PBEsol at r2SCAN's lattice predicts that a nearest-neighbor Mg$_{Si}$–Mg$_{Si}$ pair in 4H-SiC in P6$_3$mc (4H polytype, charge -1, C1 but nearly Cs symmetry, local vibrational mode: the 3rd highest of 3, mostly of atoms other than the defect's Mg, in a phonon gap) (remark: its lab check passed, but had no case like this; the ground state's spin is unsure) has a harmonic wavenumber of 666 cm-1.
RPBE//rev-vdW-DF2 predicts that MoCl$_5$* → MoCl$_4$* + Cl* on Mo(110) precovered with 23.2 B/nm² (cell cross-section 1.12 nm^2) (remark: an adsorbed state may be short-lived; the saddle is mainly another motion than the bond's breaking; further bonds break past the saddle) has a reverse activation barrier from the separately adsorbed products of 2.98 eV.
harmonic transition-state theory on rev-vdW-DF2 gives the reaction CH3CHCH2* → CH2CHCH2* + H* on Co/Si-terminated CoSi(100) precovered with 15.4 Si per nm² (1.17 nm² cell) (remark: this method missed its lab check on clean surfaces' barriers; the barrier may be too high, as the path starts above the reactants' lowest state; the surface itself rearranges; the layer rearranges into a higher form than its reference, and a lower one may exist) a log10 of the reaction probability per collision from the gas (300 °C) of -4.0.
PBEsol at r2SCAN's lattice predicts that P$_{Si}$ in zircon-type HfSiO$_4$ (charge +1, D2d symmetry, local vibrational mode: the only one) (remark: its lab check passed, but had no case like this; may lie within the host's longitudinal optical band) has a harmonic wavenumber of 1116 cm-1.
rev-vdW-DF2 gives Al(CH3)3F adsorbed on Rh(111) (remark: a bond is so stretched that an adsorbate may be little more than its pieces; a pose with a barely broken bond is lower; some starts fell apart, so it may be short-lived) a net Bader charge on the adsorbate of -0.25 e, a work function change on adsorption (one adsorbate per 1.01 nm²) of -0.58 eV and a highest harmonic wavenumber of the adsorbate of 3015 cm-1.
r²SCAN predicts that an O atom (bonded to 1 In and 2 Ga; 3.77 Å from the defect) at interstitial H (charge +1; as a hydroxyl; nearest metals Ga at 2.4 Å, Ga at 2.5 Å, In at 2.6 Å, In at 2.9 Å and In at 3.1 Å) in amorphous In-Ga-O with In:Ga = 1:2 (remark: not checked against measurements; a learned potential made the glass; without the cell's charged background, about 0.2 eV higher per unit of positive charge; with the core hole its sign may differ) has an initial-state O 1s binding-energy shift (relative to its element's mean in the defect-free film) of 0.33 eV and an initial-state O 1s binding-energy shift (relative to the same atom without the defect) of 0.03 eV.
r2SCAN+rVV10 predicts that wurtzite AlN with Lu on 33.3% of the cation sites ((0001) film at +2% biaxial strain, one quasi-random Al32Lu16N48 cell) has an effective coordination number of Al of 3.9, a mean bond length of Al of 1.931 Å, an effective coordination number of Lu of 4.1, a mean bond length of Lu of 2.188 Å, an effective coordination number of N of 3.6 and a mean bond length of N of 1.979 Å.
r2SCAN+rVV10 gives wurtzite AlN doped with 16.7% Sc on the cation sites ((0001) thin film under -3% biaxial strain, one quasirandom Al$_{40}$Sc$_8$N$_{48}$ supercell) (remark: the same calculation in HSE06 missed its lab check) a calculated band gap (counting any defect levels) of 4.5 eV.
CCSD(T)//PBE0-D3(BJ) predicts that the gas-phase reaction LaF → La + F (remark: not checked against measurements; spin-orbit coupling is treated only roughly; a ground state's spin is unsure) has a bond dissociation enthalpy at 298 K of 643.9 kJ/mol.
r²SCAN predicts that a Ga atom (bonded to 4 O; 3.76 Å from the defect) at an O vacancy (charge 0; the missing O was bonded to 2 In and 1 Ga; nearest metals Ga at 1.5 Å, In at 1.8 Å, In at 2.5 Å, Ga at 3.4 Å and Zn at 3.5 Å) in non-crystalline In–Ga–Zn oxide with [In]:[Ga]:[Zn] = 3:1:2 (remark: such values missed their lab check; a learned potential made the glass) has a quadrupole coupling C_Q of ⁷¹Ga of -8.9 MHz and a field-gradient asymmetry η of 0.70.
HSE06 ΔSCF on r2SCAN+rVV10 geometries predicts that a Cl atom (bonded to Al, and to In of the surface) of intact adsorbed AlCl3 on bare amorphous InGaZnO4 (coverage 0.86 per nm²) (remark: its lab check passed, but had no case like this; one small patch, and a learned potential made the glass) has a core-level Cl 2p3/2 binding energy (from the vacuum level of the adsorbate-free surface, calibrated to one measured line) of 204.79 eV.
r²SCAN gives a regular As-As bond near the interface of Al2O3 on As-terminated In0.5Ga0.5As(001) (1.2 Å into the In0.5Ga0.5As from interface 1, the upper As-terminated (001) face of In0.5Ga0.5As against Al2O3, total charge 0, reaction: among the atoms of As-As + HF, a step that breaks As-As, Al-O and F-H and forms As-As, As-H, Al-F and Al-F) (remark: one path at one site in one model; an end point may not be fully relaxed; the path dips below its start; not checked against measurements) an energy of the initial state relative to the neutral site alone and HF in the gas of -0.22 eV.